Computed values

Task: estimate the r2SCAN result for Co3Ir (Pmmn).
Answer: 3d-projected local density of states at the Fermi level per eV per cobalt atom 0.75 and 5d-projected local density of states at the Fermi level per eV per iridium atom 0.43

Q: What does r2SCAN give for Zr6AlSb2 (P-62m)?
A: The 4d-projected local density of states at the Fermi level per eV per zirconium atom is 0.40, the 3p-projected local density of states at the Fermi level per eV per aluminum atom is 0.071, the 5s-projected local density of states at the Fermi level per eV per antimony atom is 0.001 and the 5p-projected local density of states at the Fermi level per eV per antimony atom is 0.060.

Q: What does r2SCAN give for LaSc2Fe (P4/mmm)?
A: The 5d-projected local density of states at the Fermi level per eV per lanthanum atom is 1.47, the 4f-projected local density of states at the Fermi level per eV per lanthanum atom is 0.18, the 3d-projected local density of states at the Fermi level per eV per scandium atom is 0.71 and the 3d-projected local density of states at the Fermi level per eV per iron atom is 1.41.

Task: estimate the r2SCAN result for Ni6Pt12Cu (R-3).
Answer: 3d-projected local density of states at the Fermi level per eV per nickel atom 1.31, 5d-projected local density of states at the Fermi level per eV per platinum atom 0.84 and 3d-projected local density of states at the Fermi level per eV per copper atom 0.27

Q: What does r2SCAN give for Mg2Rh5GaB2 (P4/mbm)?
A: The 4d-projected local density of states at the Fermi level per eV per rhodium atom is 0.30, the 4s-projected local density of states at the Fermi level per eV per gallium atom is 0.014, the 4p-projected local density of states at the Fermi level per eV per gallium atom is 0.21 and the 2p-projected local density of states at the Fermi level per eV per boron atom is 0.15.

Task: estimate the r2SCAN result for Ta6NbCo6 (R-3m).
Answer: 5d-projected local density of states at the Fermi level per eV per tantalum atom 0.84, 4d-projected local density of states at the Fermi level per eV per niobium atom 0.49 and 3d-projected local density of states at the Fermi level per eV per cobalt atom 0.87

Task: estimate the r2SCAN result for Ba2Ag3Al4Ge (P-4m2).
Answer: 5d-projected local density of states at the Fermi level per eV per barium atom 0.81, 4d-projected local density of states at the Fermi level per eV per silver atom 0.083, 3p-projected local density of states at the Fermi level per eV per aluminum atom 0.68, 4s-projected local density of states at the Fermi level per eV per germanium atom 0.087 and 4p-projected local density of states at the Fermi level per eV per germanium atom 0.42

Task: estimate the r2SCAN result for Sc3Ni2Zn3 (P-62m).
Answer: 3d-projected local density of states at the Fermi level per eV per scandium atom 0.91, 3d-projected local density of states at the Fermi level per eV per nickel atom 0.31 and 3d-projected local density of states at the Fermi level per eV per zinc atom 0.009

Q: What does r2SCAN give for Sc2MnRh5B2 (P4/mbm)?
A: The 3d-projected local density of states at the Fermi level per eV per scandium atom is 0.27, the 3d-projected local density of states at the Fermi level per eV per manganese atom is 0.25, the 4d-projected local density of states at the Fermi level per eV per rhodium atom is 0.35 and the 2p-projected local density of states at the Fermi level per eV per boron atom is 0.21.

Q: What does r2SCAN+rVV10 give for K3Pa3PuSe8 (R-3m)?
A: The 6d-projected local density of states at the Fermi level per eV per protactinium atom is 0.56, the 5f-projected local density of states at the Fermi level per eV per protactinium atom is 1.31, the 6d-projected local density of states at the Fermi level per eV per plutonium atom is 0.27, the 5f-projected local density of states at the Fermi level per eV per plutonium atom is 1.19 and the 4p-projected local density of states at the Fermi level per eV per selenium atom is 0.056.

Q: What does r2SCAN give for Ba6Au5Bi (Immm)?
A: The 5d-projected local density of states at the Fermi level per eV per barium atom is 0.92, the 5d-projected local density of states at the Fermi level per eV per gold atom is 0.047, the 6s-projected local density of states at the Fermi level per eV per bismuth atom is 0.025 and the 6p-projected local density of states at the Fermi level per eV per bismuth atom is 0.32.

Task: estimate the r2SCAN result for K7N12Cl (R-3).
Answer: 2p-projected local density of states at the Fermi level per eV per nitrogen atom 0.61 and 3p-projected local density of states at the Fermi level per eV per chlorine atom 0.005